[r2SCAN+rVV10] a shorted capacitor of wurtzite Al0.67Sc0.33N (0001) between Ti-ended TiN(111) electrodes, 8 cation planes thick, ordered alloy with zigzag chains of the rarer cation, rock-salt TiN strained to fit the film, abrupt single-domain model, with Ta in place of the metal of the electrode's first plane at its top interface, polarized away from the top interface, at the interface that the polarization points away from (remark: not checked against measurements; the electrode is strained by up to 5.6%; an electrode reconstructed): areal density of contacts from the film's N to the electrode's Ta = 25.3 per nm², shortest length of contacts from the film's N to the electrode's Ta = 2.27 Å, mean length of contacts from the film's N to the electrode's Ta = 2.35 Å, areal density of contacts from the film's Al to the electrode's Ta = 18.1 per nm², shortest length of contacts from the film's Al to the electrode's Ta = 2.69 Å, mean length of contacts from the film's Al to the electrode's Ta = 3.00 Å